According to r2SCAN, ZrTaC (space group C2/m) has a shortest distance between two atoms of 2.162 Å. At the PBEsol level, La2Ni (space group C2/m, #12) shows a shortest distance between two atoms of 2.535 Å. At the r2SCAN level, GePdY2 (space group P21/m, #11) shows a shortest distance between two atoms of 2.782 Å. At the r2SCAN level, F4FeMg (space group C2/c, #15) shows a shortest distance between two atoms of 1.969 Å. According to HSE06, O6SnSr2Zr (space group P21/c, #14) has a shortest distance between two atoms of 2.059 Å. According to r2SCAN, Ir2La4Rh (space group C2/m, #12) has a shortest distance between two atoms of 2.809 Å. According to r2SCAN, AlLa2Si (space group P21/m, #11) has a shortest distance between two atoms of 2.574 Å. At the HSE06 level, Rb2Se5 (space group C2/m, #12) shows a shortest distance between two atoms of 2.348 Å. According to HSE06, Sr2ZnNBi (space group P21/m) has a shortest distance between two atoms of 1.901 Å. According to PBEsol, NiPd (space group C2/m, #12) has a shortest distance between two atoms of 2.469 Å. At the HSE06 level, O7Y2Zr2 (space group C2/m, #12) shows a shortest distance between two atoms of 1.947 Å. According to r2SCAN, Li2Ta3N5 (space group C2/m) has a shortest distance between two atoms of 2.060 Å. According to HSE06, Ba2O8Sn3 (space group C2/m, #12) has a shortest distance between two atoms of 2.046 Å. At the r2SCAN level, the (11-20) surface plane of C4MoSiW2 (space group P3m1, #156) (t_film = 6.2 Å) shows a shortest distance between two atoms of 1.800 Å. At the r2SCAN level, Mo3Ta (space group C2/m, #12) shows a shortest distance between two atoms of 2.719 Å. At the r2SCAN level, Ag2Ca8Rh (space group C2/m, #12) shows a shortest distance between two atoms of 2.941 Å.